Simulation summary

According to RPBE//r²SCAN+rVV10, the etch step (*N)2(*NH)SiF + HF(g) → (*N)(*NH)SiF2 + *NH (HF breaking the Si-N back bond (to *N)) on a-Si3N4 slab carrying 4.3 F and 4.3 NH per nm² of surface (Si site with initial bond lengths Si-F 1.59 Å and Si-N 1.69, 1.80, 1.84 Å, breaking the 1.80 Å bond, 1.16 nm² cell) (remark: r2SCAN+rVV10 missed its lab check on barriers; its edge-sharing tetrahedra may be unusually reactive; one patch of a glass that a learned potential made; one site of one small amorphous model; the surface is metastable, as it has a lower form) has an activation barrier (from the adsorbed state) of 1.36 eV and a transition-state energy (relative to the separated reactants) of 1.11 eV.

At the r2SCAN level, an O vacancy with added H near the interface of amorphous HfO2 on amorphous SiO2 (2.7 Å into the amorphous HfO2 from interface 1) (remark: one site in one model; includes a wider rearrangement of the stack; not checked against measurements) shows a binding energy (positive if bound) relative to interstitial H 3.8 Å into the amorphous HfO2 (Fermi level at the CBM of amorphous HfO2) of 0.58 eV.

At the PBE0-D3(BJ)//ωB97X-D3(BJ) level, the reactant complex of the gas-phase ligand exchange Cu(iPr-amd) + Al(N(CH3)2)3 → Cu(N(CH3)2) + Al(N(CH3)2)2(iPr-amd) (singlet; iPr-amd: N,N'-diisopropylacetamidinate) (remark: not checked against measurements) shows an enthalpy at 298 K relative to the separated reactants of -159.2 kJ/mol.

According to PBE0-D3(BJ)//ωB97X-D3(BJ), the gas-phase protolysis Ti(CH3O)Br3 + CH3OH → Ti(CH3O)2Br2 + HBr (remark: the same calculation in ωB97M-V missed its lab check on activation energies) has an activation enthalpy at 298 K (from separated reactants, singlet path) of 11.1 kJ/mol.

At the r2SCAN level, the silicon-arsenic pair (SiB–AsB) in cubic BAs (F-43m) (lowest-energy configuration for each charge state) (remark: not checked against measurements) shows a transition level above valence band (0/-1) of 1.26 eV, a pressure coefficient of the transition level's height above the valence band (0/-1) of -1 meV/GPa and a pressure coefficient of the transition level's depth below the conduction band (0/-1) of -6 meV/GPa.

According to r²SCAN+rVV10, the reaction P-O + H2S → P-SH + H-O of one molecule with one P-O bond in B- and P-doped silica glass with B:P:Si = 3:2:14 (simulated as Si28B6P4O75) (at a representative 1.57 Å P–O bond, attacked P coordinated by 4 O, leaving O by 1 P and 1 Si, P–O–Si angle 123°) (remark: the glass is a bond-switching model) has a zero-point correction to the energy of the molecule beside the bond before it reacts (relative to the free gas and the empty glass) of 0.06 eV, a zero-point correction to the transition-state energy (relative to the free gas and the empty glass) of 0.00 eV and a zero-point correction to the reaction energy (from the free gas and the empty glass) of 0.15 eV.

At the binary-encounter-Bethe (BEB) theory on G0W0 levels//ωB97X-D3(BJ) level, gaseous MgH (name: magnesium monohydride) (remark: not checked against measurements) shows an electron-impact ionization rate coefficient (Maxwellian electrons, kT = 2 eV) of 1e-15 m³/s, an electron-impact ionization rate coefficient (Maxwellian electrons, kT = 3 eV) of 4.7e-15 m³/s, an electron-impact ionization rate coefficient (Maxwellian electrons, kT = 5 eV) of 1.8e-14 m³/s and an electron-impact ionization rate coefficient (Maxwellian electrons, kT = 10 eV) of 5.8e-14 m³/s.

According to r2SCAN, a Zn atom (bonded to 4 O; to 5 O without the defect; 2.24 Å from the defect) at an O vacancy (charge 0; the missing O was bonded to 2 In, 1 Ga and 1 Zn; nearest metals In at 1.7 Å, Ga at 1.8 Å, Zn at 2.2 Å, In at 2.4 Å and In at 3.4 Å) in amorphous In-Ga-Zn oxide (In:Ga:Zn = 3:2:1) (remark: not checked against measurements; a learned potential made the glass; with the core hole its sign may differ) has an initial-state Zn 1s binding-energy shift (relative to its element's mean in the defect-free film) of 0.42 eV and an initial-state Zn 1s binding-energy shift (relative to the same atom without the defect) of 0.60 eV.

At the HSE06 level, an As vacancy near the pseudomorphic Al0.25Ga0.75As/GaAs(001) interface (9.2 Å into the GaAs from interface 1, site bonded to 4 Ga) (remark: one site in one model; the defect moves or rebonds away from this site; not converged with the cell's size; this method missed its lab check) shows a transition level above valence band of GaAs (-1/-3) of 0.95 eV, a transition level below conduction band of GaAs (-1/-3) of 0.30 eV, a transition level above valence band of Al0.25Ga0.75As (-1/-3) of 1.09 eV and a transition level below conduction band of Al0.25Ga0.75As (-1/-3) of 0.48 eV.

At the optB88-vdW//rev-vdW-DF2 level, the reaction Mo(CO)6* → Mo(CO)5* + CO* on Si-terminated tetragonal MoSi2(112) precovered with 6.1 Cl per nm² (1.65 nm² cell) (remark: the same calculation in rev-vdW-DF2 missed its lab check on clean surfaces' barriers; the surface itself rearranges; the search may have missed a lower arrangement of the layer; may include a further rebuilding of the surface) shows an activation barrier from the adsorbed reactant of 1.55 eV and an energy of the transition state relative to the gas-phase reactant of 0.84 eV.

At the HSE06 level, barium substituting for molybdenum (BaMo) in alpha-MoTe2 (remark: this charge state isn't settled) shows a distance from the Ba atom to its nearest neighbour, Te (charge -3) of 3.08 Å and a displacement of the Ba atom from the lattice site (charge -3) of 0.03 Å.

According to r²SCAN+rVV10//rev-vdW-DF2, the N2(a) → 2 N(a) step on a Mo5Si3(110) slab with Si termination (remark: not checked against measurements) has a reaction energy (each species adsorbed separately) of -1.63 eV.

According to HISS, interstitial H near the Ge(111)/GeO2 interface (depth of 5.8 Å in amorphous GeO2 from interface 1, 1 O neighbor(s) in charge state +1, 1 O neighbor(s) in charge state -1) (remark: one site in one model; a metastable level in HSE06; includes a wider rearrangement of the stack; the H stays a proton, with its electrons on the stack's own atoms; the same calculation in HSE06 missed its lab check) has a transition level above valence band of Ge (0/-1) of 0.63 eV.

At the rev-vdW-DF2 level, the reaction Hf(CH3)2(Cp)* → Hf(CH3)(Cp)* + CH3* on Hf/N-terminated HfN(100) (remark: this method missed its lab check; the saddle has no imaginary mode on a rigid slab) shows an activation barrier from the adsorbed reactant of 0.74 eV.

At the r2SCAN level, an In atom (bonded to 5 O; 3.67 Å from the defect) at an O vacancy with one H 3.6 Å away (charge -1; as H on metal; the missing O was bonded to 1 In and 3 Zn; the metals nearest to the vacant site are In at 2.0 Å, Zn at 2.1 Å, In at 2.4 Å, In at 2.6 Å and Zn at 3.1 Å) in amorphous In-Zn oxide (In:Zn = 1:1) (remark: not checked against measurements; a learned potential made the glass; it may ionize in a larger cell; metals trap two of the electrons, and in HSE06 such forms are almost never as stable as charge +1; without the cell's charged background, about 0.2 eV higher per unit of positive charge; with the core hole its sign may differ) shows an initial-state In 1s binding-energy shift (relative to its element's mean in the defect-free film) of 0.24 eV and an initial-state In 1s binding-energy shift (relative to the same atom without the defect) of 0.09 eV.

According to r²SCAN with HSE06 band edges, gadolinium substituting for scandium (GdSc) in bixbyite Sc2O3 (24d Wyckoff site, 6 O neighbors at an average of 2.12 Å, most favourable growth conditions, Δμ_Gd = -7.81 eV and Δμ_Sc = -8.01 eV relative to the elemental phases) (remark: the guest's 4f shell is frozen; not checked against measurements) has a formation energy with Fermi level at valence band top (charge 0) of 0.66 eV and a formation energy with Fermi level in mid gap of 0.66 eV.